DFT results

## Mo3La on amorphous HfO2
r2SCAN with HSE06 band edges results
remark: a learned potential made the glass; doubtful
Schottky barrier Φp: 4.51 eV

## nickel monoboride (111) (Cmcm)/Bi₄O₇ (110) (P1̄) interface
r2SCAN+rVV10 with HSE06 band edges results
remark: this method failed a lab check: a barrier's change between two metals on one substrate
Schottky barrier Φn: 0.415 eV
Schottky barrier Φp: 1.68 eV

## SrTiN₂ (001) (P4/nmm) covered by rhodium (100) (Fm3̄m)
r2SCAN+rVV10 results
shortest interfacial contact distance: 2.13 Å
interfacial dipole energy: 3.59 eV

## tantalum nitride (100) (Fm3̄m)/beryllium sulfide (100) (F4̄3m) interface
r2SCAN+rVV10 with HSE06 band edges results
remark: this method failed a lab check: a barrier's change between two metals on one substrate
Schottky barrier Φn: 1.52 eV
Schottky barrier Φp: 2.55 eV

## C2/c LiTa3O8(010) on P63mc AlN(10-10)
r2SCAN+rVV10 results
W_sep: 2.58 J m-2
shortest interfacial contact distance: 1.83 Å
interfacial dipole energy: -0.330 eV

## Fdd2 Ba3P4(110) on F-43m ZnS(100)
r2SCAN+rVV10 with HSE06 band edges results
barrier height for holes going from the film to the substrate: 1.18 eV
barrier height for electrons going from the substrate to the film: -1.15 eV

## yttrium scandate (001) (Pnma) covered by silver (110) (Fm3̄m)
r2SCAN+rVV10 results
remark: this method failed a lab check: work of separation
W_sep: 1.02 J m-2

## film of GaO₂H (100) (Pnma) on cadmium selenide (110) (F4̄3m)
r2SCAN+rVV10 with HSE06 band edges results
barrier height for holes going from the film to the substrate: -2.54 eV
barrier height for electrons going from the substrate to the film: 1.59 eV

## copper indium telluride (110) (I4̄2d) covered by titanium nitride (100) (Fm3̄m), lattice match 3
r2SCAN+rVV10 results
shortest interfacial contact distance: 2.02 Å
interfacial dipole energy: -1.96 eV

## iridium (111)/fluorite-type cadmium fluoride (110) stack
r2SCAN+rVV10 results
interfacial separation: 2.18 Å

## interface between La₃Ni and a-HfO₂
r2SCAN with HSE06 band edges results
remark: a learned potential made the glass; doubtful
Schottky barrier Φp: 4.52 eV

## barium stannate (110) (Pm3̄m) covered by lead titanate (100) (P4mm)
r2SCAN+rVV10 results
W_sep: 2.03 J m-2
shortest interfacial contact distance: 1.84 Å
interfacial dipole energy: -0.580 eV

## Cmcm BaZnOS(010) on Cmcm TlI(010)
r2SCAN+rVV10 results
W_sep: 0.328 J m-2
shortest interfacial contact distance: 2.91 Å
interfacial dipole energy: 0.516 eV

## film of aluminum fluoride (011̄2) (R3̄c) on carbon (100) (Fd3̄m)
r2SCAN+rVV10 with HSE06 band edges results
barrier height for holes going from the film to the substrate: -6.19 eV
barrier height for electrons going from the substrate to the film: -0.753 eV

## magnesium oxide (100) (Fm3̄m) covered by titanium carbide (100) (Fm3̄m)
r2SCAN+rVV10 results
remark: this method failed a lab check: work of separation
W_sep: 2.31 J m-2

## copper indium diselenide (101) (I4̄2d) covered by lithium triborate (100) (Pna2₁)
r2SCAN+rVV10 results
W_sep: 0.545 J m-2
shortest interfacial contact distance: 2.22 Å
interfacial dipole energy: -1.24 eV